Calculated properties

Ga-Zn-O in the amorphous phase (Ga:Zn at. ratio 2:1), Ga atom (bonded to 4 O; 3.09 Å from the defect) at an O vacancy holding one H (charge -1; as H on metal; the missing O was bonded to 3 Ga; nearest metals Ga at 1.7 Å, Ga at 1.8 Å, Ga at 2.2 Å, Zn at 2.9 Å and Ga at 3.1 Å) by r2SCAN (remark: such values missed their lab check; a learned potential made the glass; metals trap two of the electrons) → quadrupole interaction constant C_Q of the ⁷¹Ga nucleus -8.4 MHz, η (EFG) 0.17
In-Ga-O in the amorphous phase (In:Ga at. ratio 1:2), Ga atom (bonded to 5 O at 1.88 to 2.02 Å) (the higher in coupling of 2 such), defect-free, quenched sample 5 by LAK on r2SCAN geometries (remark: such values missed their lab check; a learned potential made the glass) → quadrupole interaction constant C_Q of the ⁷¹Ga nucleus 15.8 MHz
amorphous In-Ga oxide (In:Ga = 1:5), Ga atom (bonded to 4 O; 3.62 Å from the defect) at an O vacancy holding two H (charge 0; as two H on metals; the missing O was bonded to 3 Ga; nearest metals Ga at 1.9 Å, Ga at 1.9 Å, Ga at 2.1 Å, Ga at 3.1 Å and Ga at 3.6 Å) by HSE06 on r2SCAN geometries (remark: such values missed their lab check; a learned potential made the glass) → quadrupole interaction constant C_Q of the ⁷¹Ga nucleus -19.6 MHz
amorphous indium gallium zinc oxide with an atomic ratio of In:Ga:Zn = 2:3:1, Ga atom (bonded to 5 O at 1.85 to 2.02 Å), defect-free, quenched sample 3 by r2SCAN with semicore states (remark: such values missed their lab check; a learned potential made the glass) → quadrupole interaction constant C_Q of the ⁷¹Ga nucleus -12.8 MHz
Ga-Zn-O in the amorphous phase (Ga:Zn at. ratio 5:1), Ga atom (with a share of the trapped electrons; neighbours O at 1.85, 1.91 and 1.97 Å; nearest metal Zn at 2.51 Å; 4.21 Å from the defect) at interstitial H (charge -1; as a hydroxyl; nearest metals Ga at 2.4 Å, Ga at 2.6 Å, Zn at 2.6 Å, Ga at 2.7 Å and Zn at 2.9 Å) by r2SCAN (remark: such values missed their lab check; a learned potential made the glass; metals trap two of the electrons; includes a lasting rearrangement of the glass) → quadrupole interaction constant C_Q of the ⁷¹Ga nucleus -27.5 MHz, η (EFG) 0.49
amorphous InGaZnO₄ cooled from the melt at 3 K/ps, Ga atom (neighbours O at 1.77, 1.78 and 1.78 Å; nearest metal Ga at 3.05 Å; 2.4 Å from the defect) at an O vacancy (charge +2; the missing O was bonded to 1 In, 1 Ga and 1 Zn; nearest metals In at 2.1 Å, Ga at 2.4 Å, Zn at 2.7 Å, Ga at 3.6 Å and Ga at 3.7 Å) by HSE06 on r2SCAN geometries (remark: such values missed their lab check; a learned potential made the glass; includes a lasting rearrangement of the glass) → quadrupole interaction constant C_Q of the ⁷¹Ga nucleus 63.2 MHz, η (EFG) 0.14
In-Ga-O in the amorphous phase (In:Ga at. ratio 1:1), Ga atom (bonded to 4 O; 3.26 Å from the defect) at interstitial H (charge -1; as a hydroxyl; nearest metals Ga at 2.4 Å, In at 2.5 Å, In at 2.6 Å, Ga at 3.1 Å and In at 3.2 Å) by HSE06 on r2SCAN geometries (remark: such values missed their lab check; a learned potential made the glass; metals trap two of the electrons, and in HSE06 such forms are almost never as stable as charge +1; includes a lasting rearrangement of the glass) → quadrupole interaction constant C_Q of the ⁷¹Ga nucleus -18.9 MHz
amorphous indium gallium zinc oxide with an atomic ratio of In:Ga:Zn = 3:2:1, Ga atom (bonded to 6 O; to 5 O without the defect; 3.58 Å from the defect) at an O vacancy with one H 6.8 Å away (charge +1; as H on metal; the missing O was bonded to 2 In, 1 Ga and 1 Zn; the metals nearest to the vacant site are Zn at 1.9 Å, In at 1.9 Å, Ga at 2.3 Å, In at 2.5 Å and In at 3.4 Å) by r2SCAN (remark: such values missed their lab check; a learned potential made the glass; includes a lasting rearrangement of the glass) → quadrupole interaction constant C_Q of the ⁷¹Ga nucleus -10.8 MHz, η (EFG) 0.72
amorphous Ga2O3, Ga atom (neighbours O at 1.85, 1.86, 1.89 and 1.92 Å; nearest metal Ga at 2.80 Å; 3.62 Å from the defect) at interstitial H (charge +1; as a hydroxyl; nearest metals Ga at 2.3 Å, Ga at 2.3 Å, Ga at 2.5 Å, Ga at 2.5 Å and Ga at 3.1 Å) by r2SCAN (remark: such values missed their lab check; a learned potential made the glass) → quadrupole interaction constant C_Q of the ⁷¹Ga nucleus -22.0 MHz, η (EFG) 0.14
amorphous indium gallium zinc oxide with an atomic ratio of In:Ga:Zn = 1:4:1, Ga atom (bonded to 4 O at 1.80 to 1.88 Å), defect-free, quenched sample 6 by LAK on r2SCAN geometries (remark: such values missed their lab check; a learned potential made the glass) → quadrupole interaction constant C_Q of the ⁷¹Ga nucleus -17.7 MHz
In-Ga-O in the amorphous phase (In:Ga at. ratio 2:1), Ga atom (bonded to 4 O; 3.48 Å from the defect) at an O vacancy holding one H (charge -1; as H on metal; the missing O was bonded to 3 In and 1 Ga; nearest metals In at 1.9 Å, Ga at 2.1 Å, In at 2.1 Å, In at 2.6 Å and In at 3.3 Å) by LAK on r2SCAN geometries (remark: such values missed their lab check; a learned potential made the glass; the structure isn't a minimum in HSE06; it may ionize in a larger cell; metals trap two of the electrons, and in HSE06 such forms are almost never as stable as charge +1) → quadrupole interaction constant C_Q of the ⁷¹Ga nucleus 14.9 MHz
amorphous indium gallium zinc oxide with an atomic ratio of In:Ga:Zn = 4:1:1, Ga atom (bonded to 5 O; 3.56 Å from the defect) at interstitial H (charge -1; as a hydroxyl; nearest metals In at 2.6 Å, In at 2.7 Å, In at 2.7 Å, In at 2.7 Å and In at 2.7 Å) by r2SCAN (remark: such values missed their lab check; a learned potential made the glass; the structure isn't a minimum in HSE06; it may ionize in a larger cell; metals trap two of the electrons, and in HSE06 such forms are almost never as stable as charge +1) → quadrupole interaction constant C_Q of the ⁷¹Ga nucleus -12.5 MHz, η (EFG) 0.23
amorphous indium gallium zinc oxide with an atomic ratio of In:Ga:Zn = 1:1:4, Ga atom (bonded to 4 O; 2.61 Å from the defect) at interstitial H (charge -1; as a hydroxyl; nearest metals Ga at 2.4 Å, Ga at 2.6 Å, Ga at 2.6 Å, Zn at 2.7 Å and Zn at 2.8 Å) by LAK on r2SCAN geometries (remark: such values missed their lab check; a learned potential made the glass; it may ionize in a larger cell; metals trap two of the electrons, and in HSE06 such forms are almost never as stable as charge +1; includes a lasting rearrangement of the glass; the sign means little, as η is near 1) → quadrupole interaction constant C_Q of the ⁷¹Ga nucleus 9.9 MHz
amorphous indium gallium zinc oxide with an atomic ratio of In:Ga:Zn = 2:1:1, Ga atom (bonded to 5 O; 3.08 Å from the defect) at an O vacancy holding one H (charge +1; as H on metal; the missing O was bonded to 3 In; nearest metals In at 1.9 Å, In at 2.1 Å, In at 2.3 Å, In at 3.1 Å and Ga at 3.3 Å) by HSE06 on r2SCAN geometries (remark: such values missed their lab check; a learned potential made the glass) → quadrupole interaction constant C_Q of the ⁷¹Ga nucleus 15.7 MHz
Ga-Zn-O in the amorphous phase (Ga:Zn at. ratio 1:1), Ga atom (with a share of the trapped electrons; neighbours O at 1.87, 1.93 and 1.98 Å; nearest metal Ga at 2.47 Å; 1.66 Å from the defect) at an O vacancy holding one H (charge -1; as H on metal; the missing O was bonded to 2 Ga and 2 Zn; nearest metals Ga at 1.1 Å, Ga at 1.7 Å, Zn at 2.3 Å, Zn at 2.4 Å and Zn at 3.5 Å) by r2SCAN (remark: such values missed their lab check; a learned potential made the glass; metals trap two of the electrons) → quadrupole interaction constant C_Q of the ⁷¹Ga nucleus -21.4 MHz, η (EFG) 0.52
amorphous indium gallium zinc oxide with an atomic ratio of In:Ga:Zn = 1:3:6, Ga atom (bonded to 5 O; 3.18 Å from the defect) at interstitial H (charge -1; as a hydroxyl; nearest metals Zn at 2.6 Å, Zn at 2.6 Å, Zn at 2.6 Å, Ga at 2.6 Å and Zn at 2.8 Å) by HSE06 on r2SCAN geometries (remark: such values missed their lab check; a learned potential made the glass; it may ionize in a larger cell; metals trap two of the electrons, and in HSE06 such forms are almost never as stable as charge +1; includes a lasting rearrangement of the glass) → quadrupole interaction constant C_Q of the ⁷¹Ga nucleus -27.0 MHz
amorphous In-Ga-Zn oxide (In:Ga:Zn = 1:2:1), Ga atom (bonded to 5 O at 1.85 to 2.22 Å), defect-free, quenched sample 5 by LAK on r2SCAN geometries (remark: such values missed their lab check; a learned potential made the glass) → quadrupole interaction constant C_Q of the ⁷¹Ga nucleus 16.7 MHz
In-Ga-O in the amorphous phase (In:Ga at. ratio 3:1), Ga atom (bonded to 4 O at 1.81 to 1.88 Å), defect-free, quenched sample 5 by LAK on r2SCAN geometries (remark: such values missed their lab check; a learned potential made the glass) → quadrupole interaction constant C_Q of the ⁷¹Ga nucleus 13.9 MHz
amorphous In-Ga-Zn oxide (In:Ga:Zn = 1:1:2), Ga atom (bonded to 4 O; to 5 O without the defect; 2.49 Å from the defect) at an O vacancy holding two H (charge 0; as two H on metals; the missing O was bonded to 1 In, 1 Ga and 2 Zn; nearest metals In at 2.1 Å, Zn at 2.1 Å, Zn at 2.1 Å, Ga at 2.5 Å and Zn at 3.4 Å) by r2SCAN (remark: such values missed their lab check; a learned potential made the glass) → quadrupole interaction constant C_Q of the ⁷¹Ga nucleus -18.7 MHz, η (EFG) 0.67